DFT results

Formula  System  Method  Remark  Result
bare Si(100) surface, p(2×2) buckled-dimer reconstruction  reaction SiH(NMe2)3 → SiH(NMe2)2* + NMe2* (dissociative adsorption), simulation cell of area 1.18 nm²  HSE06-D3(BJ)//r2SCAN+rVV10  r2SCAN+rVV10 missed its lab check on barriers; other bonds change too  reverse activation barrier E_a,r 1.29 eV
hydroxylated α-Al₂O₃(0001) surface with 15.3 nm⁻² of bridging OH  reaction O-H* + WCl6 → O-WCl5* + HCl (first ligand exchange), simulation cell of area 1.37 nm²  RPBE//r2SCAN+rVV10  r2SCAN+rVV10 missed its lab check on barriers; a higher saddle may lie on the way; other bonds change too; the saddle covers only a later part of the step; the saddle covers only part of the step  reverse barrier from the adsorbed products 0.71 eV
amorphous SiO₂ surface with 1.4 free OH/nm²  etch step (*O)SiF3 + HF(g) → *OH + SiF4(g) (HF breaking the last Si-O back bond, with a neighbouring group of the surface as the proton's relay; once the site has reacted with 2 HF), four-coordinate Si site, Si-F = 1.56/1.57/1.58 Å and Si-O = 1.59 Å in the initial state, 1.59 Å bond dissociates, 1.45 nm² periodic cell  rev-vdW-DF2//r2SCAN+rVV10  r2SCAN+rVV10 missed its lab check on barriers; a higher saddle may lie on the way; one patch of a glass that a learned potential made; one site of one small amorphous model; the saddle covers only a later part of the step; the saddle covers only part of the step; the surface is metastable, as it has a lower form  reverse barrier from the adsorbed products 1.68 eV
otherwise bare Si(001)-(2×1) with one Ge atom immediately beneath the site  reaction SiH2Cl* → SiH2* + Cl* (decomposition of an adsorbed fragment; the group's Cl moves to a surface Si atom that is three or more bonds from its site, and its Si atom bonds to a surface Si atom that is two bonds from its site) at the two atoms of one dimer (Si-SiH2Cl and Si-Cl), surface supercell of 2.36 nm²  r2SCAN+rVV10  this method missed its lab check on barriers; a state with two lone dangling bonds may have a lower, spin-polarized form; the reference surface relaxed to a lower form  reverse activation barrier E_a(rev) 1.20 eV
β-phase Si₃N₄ (0001) surface functionalized with OH at 6.0 groups/nm² and NH at 6.0 groups/nm²  etch step (*N)2Si(OH)2 + H2O(g) → (*N)Si(OH)3 + *NH (H2O breaking the Si-N back bond; once the site has reacted with 1 H2O; the site also has a dative bond to *NH2), in-plane cell area of 1.50 nm²  r2SCAN+rVV10  this method missed its lab check on barriers; a higher saddle may lie on the way; includes the relief of any strain from the step before; other bonds change too; the surface is metastable, as it has a lower form  backward barrier 2.18 eV
near-interface Si dangling bond with one Ge and two Si back-bonds at SiO₂-covered Si₀.₇₅Ge₀.₂₅(110) strained to Si  0.8 Å into the Si0.75Ge0.25 from interface 2, total charge +1, reaction: Si-H → bare Si + H in a nearby bond  HISS  one path at one site in one model; an end point may not be fully relaxed; the climb out of an intermediate well exceeds this barrier; more than one step, with one saddle converged; the products have a lower arrangement; the same calculation in HSE06 missed its lab check  backward barrier 0.75 eV
threefold-coordinated Si with two O and one Si neighbours and an unpaired dangling bond, near the SiO₂/Si(111) interface  1.4 Å into the amorphous SiO2 from interface 1, total charge 0, reaction: Si-H + HF → Si-F + H2  HSE06  one path at one site in one model; an end point may not be fully relaxed; the products have a lower arrangement; not checked against measurements  backward barrier 1.93 eV; reaction energy -0.86 eV
clean β-Ga₂O₃(010) surface  etch step *GaF + HF(g) → *GaF-F + H (on 1 O), where F is shared with Ga (HF splitting its H-F bond; once the site has reacted with 1 HF), in-plane cell area of 1.37 nm²  RPBE//r2SCAN+rVV10  not checked against measurements; a barrierless path may exist; a higher saddle may lie on the way; a lower path may exist; a surface atom is also pulled from its site; the molecule first splits at other atoms; the saddle covers only a later part of the step; the saddle covers only part of the step; the surface is metastable, as it has a lower form  backward barrier 0.25 eV
GaN(101̄0) with all outermost Ga and N atoms singly capped by F and H respectively  etch step *GaF + *NH + HF(g) + H2O(g) → *GaF-F + *NH-H + H2O(g) (HF splitting its H-F bond over GaF and NH, with H2O as the proton's relay), in-plane cell area of 0.99 nm²  r2SCAN+rVV10  not checked against measurements; a higher saddle may lie on the way; the saddle covers only a later part of the step; the saddle covers only part of the step  reverse barrier from the adsorbed products 0.37 eV